(111) CuNi3 surface (Pm-3m), 10.1 Å slab | DFT-r2SCAN (remark: doubtful) | density of states within about 0.2 eV of the Fermi level 0.976 states/eV per atom | spin polarisation near the Fermi level -73.34 %
NiRuSi2Zr (I-4m2) | DFT-PBE | density of states within about 0.2 eV of the Fermi level 0.490 states/eV per atom | shear modulus (Hill average) 93.81 GPa | Young's modulus (Hill average) 240.4 GPa | elastic constant C11 282.9 GPa | elastic constant C12 133.6 GPa | elastic constant C13 124.2 GPa
BiNa, film, in (110) orientation,, t_film ≈ 12 Å, surface ∥ parent {100}_cubic, outermost Na → Cd | RPBE (remark: doubtful) | density of states within about 0.2 eV of the Fermi level 0.352 states/eV per atom
(111) Ag3Zn surface (Pm-3m), 4.6 Å slab | DFT-PBEsol | density of states within about 0.2 eV of the Fermi level 0.334 states/eV per atom
(101) As2Cu2Sr surface (I4/mmm), 11.6 Å slab | DFT-PBEsol | density of states within about 0.2 eV of the Fermi level 0.373 states/eV per atom
(001) monoclinic trinickel tetraselenide surface, 10.5 Å slab | PW91 | density of states within about 0.2 eV of the Fermi level 0.783 states/eV per atom
(110) niobium monoxide surface (Pm-3m), 6.9 Å slab | DFT-PBE | density of states within about 0.2 eV of the Fermi level 0.769 states/eV per atom
Hg2K, film, in (110) orientation,, t ≈ 11 Å, outermost Hg atoms replaced with In | DFT (LDA) | density of states within about 0.2 eV of the Fermi level 0.564 states/eV per atom
(001) ordered NiGe0.5Si0.5 surface (P21/m), 17.0 Å slab | DFT-PBEsol | density of states within about 0.2 eV of the Fermi level 0.349 states/eV per atom
(100) AgCoV surface (Imm2), 7.5 Å slab | DFT-PBEsol (remark: doubtful) | density of states within about 0.2 eV of the Fermi level 1.080 states/eV per atom
(001) MnP-type platinum silicide surface, 5.9 Å slab | DFT-PBEsol | density of states within about 0.2 eV of the Fermi level 0.546 states/eV per atom
β-LiPb (Pm-3m), (110) surface, 7.4 Å film | DFT-PBE | density of states within about 0.2 eV of the Fermi level 0.341 states/eV per atom
(100) orthorhombic ruthenium diboride surface, 7.1 Å slab | PW91 | density of states within about 0.2 eV of the Fermi level 0.288 states/eV per atom
SrFe2As2 (I4/mmm), (101) surface, 11.1 Å film | DFT-PBEsol (remark: doubtful) | density of states within about 0.2 eV of the Fermi level 1.065 states/eV per atom
NbWS4 (Cm), sheet, 2 layers | DFT (LDA) | density of states within about 0.2 eV of the Fermi level 0.497 states/eV per atom
CdIn2, film, in (001) orientation,, t_film ≈ 8 Å, surface ∥ parent {111}_cubic, outermost In → Al | DFT-PBEsol (remark: doubtful: the k-mesh, or the interpolation on it, may be too coarse) | density of states within about 0.2 eV of the Fermi level 0.755 states/eV per atom